Lu$_{2}$Ge$_{2}$O$_{7}$ [P$\bar{1}$, triclinic], oxygen vacancy defect, on the 2i (0.04, 0.9, 0.64) site by DD-RSH-CAM (remark: further charges may be stable) => (2+/0) charge transition level above the VBM 4.62 eV, (2+/0) charge transition level below the CBM 2.29 eV
TiSnO3 [P21/m], F on O's site, site 2e at 0.81 0.25 0.33 by r2SCAN+rVV10 with HSE06 band edges => zero-phonon transition energy for hole capture by the q = 0 defect 2.18 eV, lattice reorganization energy λ (h⁺ capture, initial q = 0) 0.59 eV, mean energy of the phonons coupled to hole capture by a centre of charge 0 75 meV, Huang–Rhys factor (lower bound) for hole capture in the 0 charge state 7.8, classical hole capture barrier from the configuration coordinate diagram (initial charge 0) 1.07 eV, luminescence band maximum for radiative capture of a hole by the defect with charge 0 1.59 eV